Task: estimate the r²SCAN-D4//ωB97X-D3(BJ) result for gaseous TePh2 (name: diphenyltellurium) (remark: not checked against measurements).
Answer: IP_vert 7.19 eV and adiabatic ionization energy 7.10 eV

Task: estimate the HSE06 ΔSCF on r²SCAN geometries result for an O atom (neighbours Ga at 1.84 Å (which has 4 O), Zn at 1.93 Å (4 O), Zn at 2.04 Å (4 O); 2.97 Å from the defect) at an O vacancy holding one H (charge -1; as H on metal; the missing O was bonded to 1 Ga and 3 Zn; nearest metals Zn at 1.6 Å, Zn at 1.8 Å, Ga at 1.9 Å, Zn at 2.0 Å and In at 3.4 Å) in amorphous InGaZnO4 (remark: not checked against measurements; a learned potential made the glass; metals trap two of the electrons, and in HSE06 such forms are almost never as stable as charge +1; without the cell's charged background, about 0.2 eV higher per unit of positive charge).
Answer: oxygen 1s core-level binding energy minus its mean value in the film without defects -0.34 eV

Task: estimate the r²SCAN+rVV10 result for the ligand transfer F* + SiBr4 → Br* + SiFBr3, which hands Br to a top In atom (originally bonded to 3 O and 3 F) on fluorinated bixbyite In2O3(111), with 3.4 F per nm² (1.78 nm² cell).
Answer: r(Br-In) at the TS, bond formed 3.89 Å, r(Si-F) at the TS, bond formed 1.97 Å, interatomic Si-Br distance in the activated complex (bond cleaved by the reaction) 2.31 Å, interatomic F-In distance in the activated complex (bond cleaved by the reaction) 2.37 Å and lower bound on ν‡, the imaginary frequency at the saddle point 65 1/cm

Task: estimate the HSE06 on r²SCAN geometries result for a Ga atom (with a share of the trapped electrons; neighbours O at 1.85, 1.89 and 1.97 Å; nearest metal Ga at 2.44 Å; 5.19 Å from the defect) at interstitial H (charge -1; as a hydroxyl; nearest metals Ga at 2.4 Å, Ga at 2.5 Å, Ga at 2.6 Å, Ga at 2.6 Å and Ga at 2.9 Å) in glassy Ga2O3 (remark: such values missed their lab check; a learned potential made the glass; metals trap two of the electrons; includes a lasting rearrangement of the glass).
Answer: NQCC C_Q for Ga-71 28.2 MHz and quadrupolar asymmetry parameter ηQ 0.85

Q: What does harmonic transition-state theory on optB88-vdW//rev-vdW-DF2 give for the reaction Al(CH3)3* → Al(CH3)2* + CH3* on Al/Sc-terminated Al3Sc(111) precovered with 7.7 Br per nm² (1.16 nm² cell) (remark: the same calculation in rev-vdW-DF2 missed its lab check on clean surfaces' barriers; may be too fast, as any rise to the separated fragments isn't counted)?
A: The log10(kf/s⁻¹) at 200 °C is -10.1, the log10(kf/s⁻¹) at 300 °C is -6.7, the log10(kf/s⁻¹) at 400 °C is -4.3 and the log10(reaction probability per collision from the gas) at 300 °C, site blocking by the layer ignored is -17.9.

Q: What does HSE06 give for a Sc–Ti defect pair (Sc_Al–Ti_Al) in aluminium nitride (charge 0, spin 1/2, about Cs symmetry, nucleus: Ti with 4 N at 1.96 to 2.04 Å, part of the defect and with the most spin)?
A: The net unpaired spin inside the atomic Voronoi polyhedron is 0.835 electrons, the PAW-sphere s spin population of the atom is 0.007 electrons, the p contribution to the site's PAW-sphere spin magnetisation is 0.005 electrons and the d-orbital spin population in the atom's PAW sphere is 0.790 electrons.

Q: What does PBEsol give for Si diffusion along the Σ5 (001) twist grain boundary in bcc Mo (remark: the same calculation in r2SCAN missed its lab check)?
A: The E_seg relative to the most stable bulk Mo site (negative = bound) is -0.80 eV.

Q: What does DD-r²SCAN give for a vacancy–O defect pair (V_Ge–O_i) in germanium (spin-polarized, total moment 1 μB at charge state -1 and 0 μB at charge state -2) (remark: such barriers missed their lab check, and real ones can be far lower)?
A: The classical thermal barrier for electron capture from the 1D configuration-coordinate model, starting charge state -1 is 0.00 eV, the electron capture barrier from Marcus theory (initial charge state -1) is 0.00 eV and the activation barrier for capture of a hole at charge -2, Marcus model is 0.40 eV.

Q: What does PBEsol give for zinc and hafnium co-doped Al0.75Sc0.25N, rocksalt phase, at 8.33% and 8.33% of the cation sites, respectively (zero pressure, one Al28Sc12Hf4Zn4N48 SQS) (remark: not checked against measurements)?
A: The a is 4.243 Å.

Q: What does r²SCAN on HSE06 geometries give for Ti on the B site in boron nitride [No. 216] (charge 0, spin 1/2, about D2d symmetry, nucleus: B with 4 N at 1.55 to 1.57 Å, 4.44 Å from the atom with the most spin, mean of 8 alike) (remark: in a test radical the isotropic part was over 25% off the all-electron value)?
A: The isotropic hyperfine parameter a for ¹¹B is 0.42 MHz and the axial part b of the boron-11 hyperfine tensor (where A∥ = a + 2b) is 0.27 MHz.

Q: What does optB88-vdW//rev-vdW-DF2 give for *SiF2I2 → *SiFI2 + *F on the Si/Ti-terminated Ti5Si3(0001) facet (remark: the same calculation in rev-vdW-DF2 missed its lab check; the program warned about an electronic state; the barrier may be too low, as DFT didn't follow the whole path; it probably has a faster way to split)?
A: The Ea,app (from the gas-phase reactant) is -2.44 eV.

Task: estimate the transition-state theory with Eckart tunneling on r²SCAN-D4//ωB97X-D3(BJ) result for the gas-phase protolysis Mo(OH)2Cl2 + H2O → Mo(OH)3Cl + HCl (remark: the same calculation in ωB97M-V missed its lab check on rates; overstated, as the saddle lies below the reactants).
Answer: log10 k_HPL at 100 °C (k in cm³/molecule/s) -14.2, log10 k_HPL at 200 °C (k in cm³/molecule/s) -13.3, log10 k_HPL at 300 °C (k in cm³/molecule/s) -12.9 and log10 k_HPL at 400 °C (k in cm³/molecule/s) -12.8